amorphous InGaZnO₄, O atom (of a hydroxyl; neighbours Ga at 2.02 Å (which has 5 O), Zn at 2.02 Å (5 O), Ga at 2.08 Å (5 O); H at 0.970 Å; 0.97 Å from the defect) at interstitial H (charge +1; as a hydroxyl; nearest metals Ga at 2.4 Å, Ga at 2.7 Å, Zn at 2.7 Å, Ga at 2.8 Å and Ga at 3.2 Å) / HSE06 on r2SCAN geometries (remark: such values missed their lab check; a learned potential made the glass; includes a lasting rearrangement of the glass) / C_Q (e²qQ/h) of ¹⁷O -6.34 MHz / η (EFG) 0.10